1. amorphous InGaZnO4, O atom (neighbours In at 2.09 Å (which has 5 O), In at 2.11 Å (6 O), In at 2.12 Å (6 O); 2.71 Å from the defect) at interstitial H (charge -1; as H on metal; nearest metals Zn at 1.7 Å, In at 1.9 Å, Zn at 2.4 Å, In at 3.1 Å and Ga at 3.5 Å): LAK ΔSCF on r2SCAN geometries (remark: not checked against measurements; a learned potential made the glass; usually not the lowest form at this charge; without the cell's charged background, about 0.2 eV higher per unit of positive charge) core-level O 1s binding-energy shift (relative to its element's mean in the defect-free film) -0.90 eV
2. hexagonal ScRhGe (space group P-62m), r2SCAN-relaxed structure: LAK + Boltzmann transport with a constant mean free path (remark: not checked against measurements) transverse orbital magnetoresistance Δρ/ρ (averaged over three axes, with field times mean free path at 100 T nm) 1.9 %, transverse orbital magnetoresistance Δρ/ρ (averaged over three axes, with field times mean free path at 1000 T nm) 65 %, longitudinal orbital magnetoresistance Δρ/ρ (averaged over three axes, with field times mean free path at 100 T nm) 1.2 %, longitudinal orbital magnetoresistance Δρ/ρ (averaged over three axes, with field times mean free path at 1000 T nm) 32 %